Computed values

Crystal & Symmetry & Case & Method & Remark & Result \\
\hline
TiN & Fm-3m & under a constant hydrostatic pressure of 4 GPa, in tension along [111], other stresses relaxed, stress and strain counted from the hydrostatic state & r2SCAN & past the first instability in r2SCAN & transverse strain ε$_{⊥}$ orthogonal to [1$\bar{1}$0] and the load under an applied tensile strain of 32.5% -4.1 %; transverse strain ε$_{⊥}$ orthogonal to [1$\bar{1}$0] and the load under an applied tensile strain of 35% -4.2 %; transverse strain ε$_{⊥}$ orthogonal to [1$\bar{1}$0] and the load under an applied tensile strain of 37.5% -4.3 %; transverse strain ε$_{⊥}$ orthogonal to [1$\bar{1}$0] and the load under an applied tensile strain of 40% -4.4 %; transverse strain ε$_{⊥}$ orthogonal to [1$\bar{1}$0] and the load under an applied tensile strain of 42.5% -4.6 %; transverse strain ε$_{⊥}$ orthogonal to [1$\bar{1}$0] and the load under an applied tensile strain of 45% -4.8 % \\
elemental silicon & Fd$\bar{3}$m & ordered substitutional alloy with Sn occupying 1/8 of the Si sites, neutral Si7Sn cell of symmetry P-43m, in tension along [111], other stresses relaxed & r2SCAN & - & transverse strain ε_[1$\bar{1}$0] under an applied tensile strain of 1% -0.2 %; transverse strain ε_[1$\bar{1}$0] under an applied tensile strain of 2.5% -0.4 %; transverse strain ε_[1$\bar{1}$0] under an applied tensile strain of 5% -0.8 %; transverse strain ε_[1$\bar{1}$0] under an applied tensile strain of 7.5% -1.1 %; transverse strain ε_[1$\bar{1}$0] under an applied tensile strain of 10% -1.3 %; transverse strain ε_[1$\bar{1}$0] under an applied tensile strain of 12.5% -1.5 % \\
indium(III) phosphide & F$\bar{4}$3m & in compression along [110], other stresses relaxed & r2SCAN & - & lateral strain ε$_{lat}$ parallel to [001] at 0.8% axial shortening 0.4 %; lateral strain ε$_{lat}$ parallel to [001] at 2% axial shortening 1.1 %; lateral strain ε$_{lat}$ parallel to [001] at 4% axial shortening 2.1 %; lateral strain ε$_{lat}$ parallel to [001] at 6% axial shortening 3.1 %; lateral strain ε$_{lat}$ parallel to [001] at 8% axial shortening 4.0 %; lateral strain ε$_{lat}$ parallel to [001] at 10% axial shortening 4.9 % \\
aluminium arsenide & F$\bar{4}$3m & in tension along [111], other stresses relaxed & r2SCAN & - & transverse strain ε$_{⊥}$ orthogonal to [1$\bar{1}$0] and the load under an applied tensile strain of 1% -0.2 %; transverse strain ε$_{⊥}$ orthogonal to [1$\bar{1}$0] and the load under an applied tensile strain of 2.5% -0.5 %; transverse strain ε$_{⊥}$ orthogonal to [1$\bar{1}$0] and the load under an applied tensile strain of 5% -0.9 %; transverse strain ε$_{⊥}$ orthogonal to [1$\bar{1}$0] and the load under an applied tensile strain of 7.5% -1.2 %; transverse strain ε$_{⊥}$ orthogonal to [1$\bar{1}$0] and the load under an applied tensile strain of 10% -1.4 %; transverse strain ε$_{⊥}$ orthogonal to [1$\bar{1}$0] and the load under an applied tensile strain of 12.5% -1.6 % \\
PtAl2 & Fm-3m & fluorite-type structure, in tension along [111], other stresses relaxed & r2SCAN & past the first instability in r2SCAN & transverse strain ε_[1$\bar{1}$0] under an applied tensile strain of 17.5% -5.9 %; transverse strain ε_[1$\bar{1}$0] under an applied tensile strain of 20% -6.7 %; transverse strain ε_[1$\bar{1}$0] under an applied tensile strain of 22.5% -7.3 %; transverse strain ε_[1$\bar{1}$0] under an applied tensile strain of 25% -7.8 %; transverse strain ε_[1$\bar{1}$0] under an applied tensile strain of 27.5% -8.2 %; transverse strain ε_[1$\bar{1}$0] under an applied tensile strain of 30% -8.5 % \\
iridium & Fm$\bar{3}$m & under a constant hydrostatic pressure of 4 GPa, in tension along [100], other stresses relaxed, stress and strain counted from the hydrostatic state & r2SCAN & past the first instability in r2SCAN & transverse strain ε$_{⊥}$ orthogonal to [010] and the load under an applied tensile strain of 27.5% -5.6 %; transverse strain ε$_{⊥}$ orthogonal to [010] and the load under an applied tensile strain of 30% -5.9 %; transverse strain ε$_{⊥}$ orthogonal to [010] and the load under an applied tensile strain of 32.5% -6.3 % \\
gallium(III) nitride & P6$_{3}$mc & ordered substitutional alloy with Sc occupying 1/6 of the Ga sites, wurtzite structure, neutral Ga5ScN6 cell of symmetry P31m, in tension along [0001], other stresses relaxed & r2SCAN & - & transverse strain ε_[2$\bar{1}$$\bar{1}$0] under an applied tensile strain of 1% -0.2 %; transverse strain ε_[2$\bar{1}$$\bar{1}$0] under an applied tensile strain of 2.5% -0.6 %; transverse strain ε_[2$\bar{1}$$\bar{1}$0] under an applied tensile strain of 5% -1.1 %; transverse strain ε_[2$\bar{1}$$\bar{1}$0] under an applied tensile strain of 7.5% -1.5 %; transverse strain ε_[2$\bar{1}$$\bar{1}$0] under an applied tensile strain of 10% -1.8 %; transverse strain ε_[2$\bar{1}$$\bar{1}$0] under an applied tensile strain of 12.5% -2.0 % \\
molybdenum & Im$\bar{3}$m & in tension along [221], other stresses relaxed & r2SCAN & past the first instability in r2SCAN & transverse strain ε_[1$\bar{1}$0] under an applied tensile strain of 22.5% -4.8 %; transverse strain ε_[1$\bar{1}$0] under an applied tensile strain of 25% -5.1 %; transverse strain ε_[1$\bar{1}$0] under an applied tensile strain of 27.5% -5.5 % \\
strontium titanium oxide & Pm$\bar{3}$m & cubic perovskite structure, in tension along [110], other stresses relaxed & r2SCAN & in r2SCAN the structure is unstable, or nearly so, even before it's strained; run without spin, though a magnetic state lies lower at the highest stress & transverse strain ε$_{⊥}$ orthogonal to [001] and the load under an applied tensile strain of 1% -0.2 %; transverse strain ε$_{⊥}$ orthogonal to [001] and the load under an applied tensile strain of 2.5% -0.5 %; transverse strain ε$_{⊥}$ orthogonal to [001] and the load under an applied tensile strain of 5% -1.0 %; transverse strain ε$_{⊥}$ orthogonal to [001] and the load under an applied tensile strain of 7.5% -1.3 %; transverse strain ε$_{⊥}$ orthogonal to [001] and the load under an applied tensile strain of 10% -1.6 %; transverse strain ε$_{⊥}$ orthogonal to [001] and the load under an applied tensile strain of 12.5% -1.8 % \\
aluminium & Fm$\bar{3}$m & in compression along [110], other stresses relaxed & r2SCAN & - & ε$_{trans}$ (⊥ load, ⊥ [001]) at ε$_{axial}$ = −12% 3.1 % \\
ruthenium monosilicide & Pm$\bar{3}$m & in tension along [110], other stresses relaxed & r2SCAN & - & transverse strain ε_[001] under an applied tensile strain of 1% -0.1 %; transverse strain ε_[001] under an applied tensile strain of 2.5% -0.2 %; transverse strain ε_[001] under an applied tensile strain of 5% -0.4 % \\
carbon & Fd$\bar{3}$m & in tension along [100], other stresses relaxed & r2SCAN & - & transverse strain ε$_{⊥}$ orthogonal to [010] and the load under an applied tensile strain of 1% -0.1 %; transverse strain ε$_{⊥}$ orthogonal to [010] and the load under an applied tensile strain of 2.5% -0.2 %; transverse strain ε$_{⊥}$ orthogonal to [010] and the load under an applied tensile strain of 5% -0.3 %; transverse strain ε$_{⊥}$ orthogonal to [010] and the load under an applied tensile strain of 7.5% -0.4 %; transverse strain ε$_{⊥}$ orthogonal to [010] and the load under an applied tensile strain of 10% -0.4 %; transverse strain ε$_{⊥}$ orthogonal to [010] and the load under an applied tensile strain of 12.5% -0.4 % \\
gallium(III) arsenide & F$\bar{4}$3m & in compression along [111], other stresses relaxed & r2SCAN & - & lateral strain ε$_{lat}$ parallel to [1$\bar{1}$0] at 0.8% axial shortening 0.1 %; lateral strain ε$_{lat}$ parallel to [1$\bar{1}$0] at 2% axial shortening 0.4 %; lateral strain ε$_{lat}$ parallel to [1$\bar{1}$0] at 4% axial shortening 0.8 %; lateral strain ε$_{lat}$ parallel to [1$\bar{1}$0] at 6% axial shortening 1.3 %; lateral strain ε$_{lat}$ parallel to [1$\bar{1}$0] at 8% axial shortening 1.7 %; lateral strain ε$_{lat}$ parallel to [1$\bar{1}$0] at 10% axial shortening 2.3 % \\
nickel monoaluminide & Pm$\bar{3}$m & in compression along [110], other stresses relaxed & r2SCAN & - & ε$_{trans}$ (⊥ load, ⊥ [001]) at ε$_{axial}$ = −0.8% -0.1 %; ε$_{trans}$ (⊥ load, ⊥ [001]) at ε$_{axial}$ = −2% -0.4 %; ε$_{trans}$ (⊥ load, ⊥ [001]) at ε$_{axial}$ = −4% -0.9 %; ε$_{trans}$ (⊥ load, ⊥ [001]) at ε$_{axial}$ = −6% -1.4 %; ε$_{trans}$ (⊥ load, ⊥ [001]) at ε$_{axial}$ = −8% -2.0 %; ε$_{trans}$ (⊥ load, ⊥ [001]) at ε$_{axial}$ = −10% -2.4 % \\
moly disilicide & I4/mmm & C11b structure, in compression along [001], other stresses relaxed & r2SCAN & - & ε$_{trans}$ (⊥ load, ⊥ [100]) at ε$_{axial}$ = −12% 2.9 %; ε$_{trans}$ (⊥ load, ⊥ [100]) at ε$_{axial}$ = −14% 3.7 %; ε$_{trans}$ (⊥ load, ⊥ [100]) at ε$_{axial}$ = −16% 4.8 % \\
wolfram & Im$\bar{3}$m & under a constant hydrostatic pressure of 4 GPa, in tension along [100], other stresses relaxed, stress and strain counted from the hydrostatic state & r2SCAN & - & transverse strain ε_[010] under an applied tensile strain of 1% -0.3 %; transverse strain ε_[010] under an applied tensile strain of 2.5% -0.7 %; transverse strain ε_[010] under an applied tensile strain of 5% -1.3 %; transverse strain ε_[010] under an applied tensile strain of 7.5% -2.0 %; transverse strain ε_[010] under an applied tensile strain of 10% -2.8 %; transverse strain ε_[010] under an applied tensile strain of 12.5% -3.6 % \\
AlN & P63mc & ordered alloy with S on 1 of 8 N sites, wurtzite structure, neutral Al8N7S cell of symmetry P3m1, in tension along [0001], other stresses relaxed & r2SCAN & run without spin, though a magnetic state lies lower at the highest stress & transverse strain ε_[2$\bar{1}$$\bar{1}$0] under an applied tensile strain of 12.5% -1.4 %; transverse strain ε_[2$\bar{1}$$\bar{1}$0] under an applied tensile strain of 13.1% -1.4 %; transverse strain ε_[2$\bar{1}$$\bar{1}$0] under an applied tensile strain of 15% -1.1 % \\
cobalt disilicide & Fm$\bar{3}$m & fluorite-type structure, under a constant hydrostatic pressure of 8 GPa, in tension along [100], other stresses relaxed, stress and strain counted from the hydrostatic state & r2SCAN & run without spin, though a magnetic state lies lower at the highest stress; past the first instability in r2SCAN & transverse strain ε$_{⊥}$ orthogonal to [010] and the load under an applied tensile strain of 15% -5.0 %; transverse strain ε$_{⊥}$ orthogonal to [010] and the load under an applied tensile strain of 17.5% -5.6 %; transverse strain ε$_{⊥}$ orthogonal to [010] and the load under an applied tensile strain of 20% -6.2 %; transverse strain ε$_{⊥}$ orthogonal to [010] and the load under an applied tensile strain of 22.5% -6.8 %; transverse strain ε$_{⊥}$ orthogonal to [010] and the load under an applied tensile strain of 25% -7.2 %; transverse strain ε$_{⊥}$ orthogonal to [010] and the load under an applied tensile strain of 27.5% -7.6 % \\
boron nitride & F$\bar{4}$3m & in tension along [100], other stresses relaxed & r2SCAN & past the first instability in r2SCAN & transverse strain ε$_{⊥}$ orthogonal to [010] and the load under an applied tensile strain of 27.5% -0.7 %; transverse strain ε$_{⊥}$ orthogonal to [010] and the load under an applied tensile strain of 30% -0.5 %; transverse strain ε$_{⊥}$ orthogonal to [010] and the load under an applied tensile strain of 32.5% -0.2 %; transverse strain ε$_{⊥}$ orthogonal to [010] and the load under an applied tensile strain of 35% 0.1 %; transverse strain ε$_{⊥}$ orthogonal to [010] and the load under an applied tensile strain of 37.5% 0.5 %; transverse strain ε$_{⊥}$ orthogonal to [010] and the load under an applied tensile strain of 40% 0.9 % \\
lanthanum(III) oxide & P$\bar{3}$m1 & A-type structure, in tension along [0001], other stresses relaxed & r2SCAN & - & transverse strain ε$_{⊥}$ orthogonal to [2$\bar{1}$$\bar{1}$0] and the load under an applied tensile strain of 1% -0.2 %; transverse strain ε$_{⊥}$ orthogonal to [2$\bar{1}$$\bar{1}$0] and the load under an applied tensile strain of 2.5% -0.6 %; transverse strain ε$_{⊥}$ orthogonal to [2$\bar{1}$$\bar{1}$0] and the load under an applied tensile strain of 5% -1.2 %; transverse strain ε$_{⊥}$ orthogonal to [2$\bar{1}$$\bar{1}$0] and the load under an applied tensile strain of 7.5% -1.7 %; transverse strain ε$_{⊥}$ orthogonal to [2$\bar{1}$$\bar{1}$0] and the load under an applied tensile strain of 10% -2.2 %; transverse strain ε$_{⊥}$ orthogonal to [2$\bar{1}$$\bar{1}$0] and the load under an applied tensile strain of 12.5% -2.6 % \\
RuAl & Pm-3m & under a constant hydrostatic pressure of 8 GPa, in tension along [100], other stresses relaxed, stress and strain counted from the hydrostatic state & r2SCAN & - & transverse strain ε_[010] under an applied tensile strain of 15% -4.1 %; transverse strain ε_[010] under an applied tensile strain of 16.3% -4.5 %; transverse strain ε_[010] under an applied tensile strain of 17.5% -4.9 %; transverse strain ε_[010] under an applied tensile strain of 18.1% -5.1 %; transverse strain ε_[010] under an applied tensile strain of 18.8% -5.4 %; transverse strain ε_[010] under an applied tensile strain of 20% -5.9 % \\
trisilicon tetranitride & P6$_{3}$/m & β-Si3N4-type structure, in tension along [10-10], other stresses relaxed & r2SCAN & - & transverse strain ε$_{⊥}$ orthogonal to [0001] and the load under an applied tensile strain of 22.5% -6.3 % \\
tantalum mononitride & P$\bar{6}$m2 & WC-type structure, in compression along [2-1-10], other stresses relaxed & r2SCAN & past the first instability in r2SCAN & lateral strain ε$_{lat}$ parallel to [0001] at 22% axial shortening 4.4 %; lateral strain ε$_{lat}$ parallel to [0001] at 22.8% axial shortening 5.1 %; lateral strain ε$_{lat}$ parallel to [0001] at 23.4% axial shortening 5.8 %; lateral strain ε$_{lat}$ parallel to [0001] at 24% axial shortening 7.5 %; lateral strain ε$_{lat}$ parallel to [0001] at 26% axial shortening 12.2 % \\
tungsten monocarbide & P$\bar{6}$m2 & WC-type structure, in tension along [2-1-10], other stresses relaxed & r2SCAN & - & transverse strain ε_[0001] under an applied tensile strain of 30% -3.0 % \\
BAs & F-43m & in tension along [111], other stresses relaxed & r2SCAN & - & transverse strain ε$_{⊥}$ orthogonal to [1$\bar{1}$0] and the load under an applied tensile strain of 15% -0.7 %; transverse strain ε$_{⊥}$ orthogonal to [1$\bar{1}$0] and the load under an applied tensile strain of 16.2% -0.7 %; transverse strain ε$_{⊥}$ orthogonal to [1$\bar{1}$0] and the load under an applied tensile strain of 17.5% -0.7 % \\
copper & Fm$\bar{3}$m & in tension along [110], other stresses relaxed & r2SCAN & - & transverse strain ε_[001] under an applied tensile strain of 1% -0.8 %; transverse strain ε_[001] under an applied tensile strain of 2.5% -2.1 %; transverse strain ε_[001] under an applied tensile strain of 5% -4.4 %; transverse strain ε_[001] under an applied tensile strain of 6.2% -5.6 %; transverse strain ε_[001] under an applied tensile strain of 7.5% -7.0 %; transverse strain ε_[001] under an applied tensile strain of 8.8% -8.4 % \\
tungsten silicide & I4/mmm & C11b structure, in tension along [001], other stresses relaxed & r2SCAN & - & transverse strain ε_[100] under an applied tensile strain of 1% -0.2 %; transverse strain ε_[100] under an applied tensile strain of 2.5% -0.4 %; transverse strain ε_[100] under an applied tensile strain of 5% -0.8 %; transverse strain ε_[100] under an applied tensile strain of 7.5% -1.2 % \\
diplatinum silicide & I4/mmm & in tension along [110], other stresses relaxed & r2SCAN & - & transverse strain ε_[001] under an applied tensile strain of 1% -0.6 %; transverse strain ε_[001] under an applied tensile strain of 1.75% -1.1 %; transverse strain ε_[001] under an applied tensile strain of 2.1% -1.4 % \\
cobalt metal & P6$_{3}$/mmc & in compression along [10-10], other stresses relaxed & PBEsol & - & lateral strain ε$_{lat}$ parallel to [$\bar{1}$2$\bar{1}$0] at 9% axial shortening 8.1 %; lateral strain ε$_{lat}$ parallel to [$\bar{1}$2$\bar{1}$0] at 9.2% axial shortening 8.7 %; lateral strain ε$_{lat}$ parallel to [$\bar{1}$2$\bar{1}$0] at 9.5% axial shortening 9.4 %; lateral strain ε$_{lat}$ parallel to [$\bar{1}$2$\bar{1}$0] at 10% axial shortening 13.1 % \\
titanium & P6$_{3}$/mmc & in tension along [10-10], other stresses relaxed & r2SCAN & in r2SCAN the structure is unstable, or nearly so, even before it's strained; run without spin, though a magnetic state lies lower at the highest stress & transverse strain ε_[$\bar{1}$2$\bar{1}$0] under an applied tensile strain of 15% -2.7 %; transverse strain ε_[$\bar{1}$2$\bar{1}$0] under an applied tensile strain of 17.5% -2.6 %; transverse strain ε_[$\bar{1}$2$\bar{1}$0] under an applied tensile strain of 20% -2.5 %; transverse strain ε_[$\bar{1}$2$\bar{1}$0] under an applied tensile strain of 22.5% -2.4 %; transverse strain ε_[$\bar{1}$2$\bar{1}$0] under an applied tensile strain of 25% -2.4 % \\
germanium & Fd$\bar{3}$m & ordered substitutional alloy with Pb occupying 1/16 of the Ge sites, neutral Ge15Pb cell of symmetry F-43m, in tension along [111], other stresses relaxed & r2SCAN & - & transverse strain ε$_{⊥}$ orthogonal to [1$\bar{1}$0] and the load under an applied tensile strain of 1% -0.2 %; transverse strain ε$_{⊥}$ orthogonal to [1$\bar{1}$0] and the load under an applied tensile strain of 2.5% -0.4 %; transverse strain ε$_{⊥}$ orthogonal to [1$\bar{1}$0] and the load under an applied tensile strain of 5% -0.7 %; transverse strain ε$_{⊥}$ orthogonal to [1$\bar{1}$0] and the load under an applied tensile strain of 7.5% -0.9 %; transverse strain ε$_{⊥}$ orthogonal to [1$\bar{1}$0] and the load under an applied tensile strain of 10% -1.1 %; transverse strain ε$_{⊥}$ orthogonal to [1$\bar{1}$0] and the load under an applied tensile strain of 12.5% -1.3 % \\
gallia & C2/m & β-gallia-type structure, axes b < c < a, β = 104°, in tension along [101], other stresses relaxed & r2SCAN & - & transverse strain ε_[010] under an applied tensile strain of 1% -0.3 %; transverse strain ε_[010] under an applied tensile strain of 2.5% -0.7 %; transverse strain ε_[010] under an applied tensile strain of 5% -1.3 %; transverse strain ε_[010] under an applied tensile strain of 7.5% -1.9 %; transverse strain ε_[010] under an applied tensile strain of 8.8% -2.2 %; transverse strain ε_[010] under an applied tensile strain of 10% -2.5 % \\